First-principles data

r²SCAN, for the best-conducting or the mean polarisation predicts that Sc₃Sn₇ in No. 65 has an energy of the lowest plasmon for the best-conducting or the mean polarisation of 14.16 eV.
r²SCAN, for the best-conducting or the mean polarisation gives Th₂OsBr₂ in No. 166 (remark: above a zero of ε1 at 0.27 eV that is too damped to count) an energy of the lowest plasmon for the best-conducting or the mean polarisation of 10.91 eV.
PBEsol, for the best-conducting or the mean polarisation gives Cr₅SiB₂ in No. 140 (wavelength: 350, thickness: 10) (remark: above a zero of ε1 at 1.61 eV that is too damped to count) an energy of the lowest plasmon for the best-conducting or the mean polarisation of 23.10 eV.
r²SCAN, for the best-conducting or the mean polarisation gives La₅IrIn₂ in No. 55 (remark: above a zero of ε1 at 0.28 eV that is too damped to count) an energy of the lowest plasmon for the best-conducting or the mean polarisation of 11.76 eV.
r²SCAN, for the best-conducting or the mean polarisation gives GaTa₄Se₈ in No. 216 (remark: above a zero of ε1 at 0.50 eV that is too damped to count) an energy of the lowest plasmon for the best-conducting or the mean polarisation of 20.64 eV.
r²SCAN, for the best-conducting or the mean polarisation predicts that YGe₃ in No. 63 has an energy of the lowest plasmon for the best-conducting or the mean polarisation of 16.13 eV.
r²SCAN, for the best-conducting or the mean polarisation gives C14 MgCo₂ in No. 194 an energy of the lowest plasmon for the best-conducting or the mean polarisation of 13.02 eV.
r²SCAN, for the best-conducting or the mean polarisation predicts that Sc₃Zr₂N₄ in No. 164 (remark: above a zero of ε1 at 0.42 eV that is too damped to count) has an energy of the lowest plasmon for the best-conducting or the mean polarisation of 14.23 eV.
r²SCAN, for the best-conducting or the mean polarisation gives W₄Mo₅ in No. 139 (remark: above a zero of ε1 at 1.50 eV that is too damped to count) an energy of the lowest plasmon for the best-conducting or the mean polarisation of 10.77 eV.
r²SCAN, for the best-conducting or the mean polarisation predicts that Pd₉Te₄ in No. 14 (remark: above a zero of ε1 at 4.89 eV that is too damped to count) has an energy of the lowest plasmon for the best-conducting or the mean polarisation of 16.20 eV.
r²SCAN, for the best-conducting or the mean polarisation predicts that Zr₃Cu₃Sn₃H₂ in No. 189 (remark: above a zero of ε1 at 0.51 eV that is too damped to count) has an energy of the lowest plasmon for the best-conducting or the mean polarisation of 15.80 eV.
r²SCAN, for the best-conducting or the mean polarisation gives CsAu₃Te₃ in No. 223 (remark: above a zero of ε1 at 0.84 eV that is too damped to count) an energy of the lowest plasmon for the best-conducting or the mean polarisation of 10.14 eV.